DFT (r2SCAN) predicts that LaN$_4$Rb$_2$Re (I$\bar{4}$) (remark: has imaginary modes) has a most negative phonon frequency of -70 1/cm and a phonon cut-off frequency ν$_{max}$ of 973 1/cm.